Simulation summary

Zr2TaGe2 (P4/mbm) by r2SCAN -> interband ε2 (3 eV) 14, interband ε2 (5 eV) 10
NiGe2 (Fm-3m) by r2SCAN -> interband ε2 (3 eV) 14, interband ε2 (5 eV) 15
Ni3In4 (C2/m) by r2SCAN -> interband ε2 (0.5 eV) 87, interband ε2 (0.75 eV) 35, interband ε2 (1 eV) 25, interband ε2 (1.25 eV) 19, interband ε2 (1.5 eV) 17, interband ε2 (2 eV) 14
Mg3Ni2Ag (P4/mmm) by r2SCAN -> interband ε2 (0.5 eV) 101, interband ε2 (0.75 eV) 51, interband ε2 (1 eV) 24, interband ε2 (1.25 eV) 16, interband ε2 (1.5 eV) 13, interband ε2 (2 eV) 12
MnCo (Pm-3m) by r2SCAN -> interband ε2 (0.5 eV) 32, interband ε2 (0.75 eV) 31, interband ε2 (1 eV) 21, interband ε2 (1.25 eV) 15, interband ε2 (1.5 eV) 12, interband ε2 (2 eV) 14
NbNi2TeSe2 (P2_1/m) by r2SCAN+rVV10 -> interband ε2 (0.5 eV) 28, interband ε2 (0.75 eV) 18, interband ε2 (1 eV) 11, interband ε2 (1.25 eV) 8.5, interband ε2 (1.5 eV) 9.8, interband ε2 (2 eV) 14
WMo3 (R-3m) by r2SCAN -> interband ε2 (3 eV) 24, interband ε2 (5 eV) 26
Sr2Cu4SbAs3 (P-4m2) by r2SCAN -> interband ε2 (0.5 eV) 32, interband ε2 (0.75 eV) 21, interband ε2 (1 eV) 13, interband ε2 (1.25 eV) 6.7, interband ε2 (1.5 eV) 4.3, interband ε2 (2 eV) 4.0
In4Sn4Bi (I4/mmm) by r2SCAN -> interband ε2 (0.5 eV) 177, interband ε2 (0.75 eV) 107, interband ε2 (1 eV) 80, interband ε2 (1.25 eV) 50, interband ε2 (1.5 eV) 40, interband ε2 (2 eV) 26
Mg6Rh5Pd (Cmmm) by r2SCAN -> interband ε2 (0.5 eV) 40, interband ε2 (0.75 eV) 23, interband ε2 (1 eV) 15, interband ε2 (1.25 eV) 12, interband ε2 (1.5 eV) 12, interband ε2 (2 eV) 14
CaPt4B (P6/mmm) by r2SCAN -> interband ε2 (3 eV) 13, interband ε2 (5 eV) 4.6
SrPdZn (Pnma) by r2SCAN -> interband ε2 (0.5 eV) 44, interband ε2 (0.75 eV) 35, interband ε2 (1 eV) 26, interband ε2 (1.25 eV) 21, interband ε2 (1.5 eV) 19, interband ε2 (2 eV) 17
La5PdTe4 (I4/mmm) by r2SCAN+rVV10 -> interband ε2 (0.5 eV) 60, interband ε2 (0.75 eV) 21, interband ε2 (1 eV) 11, interband ε2 (1.25 eV) 7.8, interband ε2 (1.5 eV) 5.1, interband ε2 (2 eV) 4.5
CaLaIrCu (Amm2) by r2SCAN -> interband ε2 (0.5 eV) 30, interband ε2 (0.75 eV) 25, interband ε2 (1 eV) 25, interband ε2 (1.25 eV) 29, interband ε2 (1.5 eV) 26, interband ε2 (2 eV) 18
Nb6RhSb (Pm-3) by r2SCAN -> interband ε2 (0.5 eV) 111, interband ε2 (0.75 eV) 68, interband ε2 (1 eV) 44, interband ε2 (1.25 eV) 58, interband ε2 (1.5 eV) 61, interband ε2 (2 eV) 34
HfNbC2 (R-3m) by r2SCAN -> interband ε2 (0.5 eV) 54, interband ε2 (0.75 eV) 16, interband ε2 (1 eV) 9.7, interband ε2 (1.25 eV) 8.1, interband ε2 (1.5 eV) 7.0, interband ε2 (2 eV) 5.8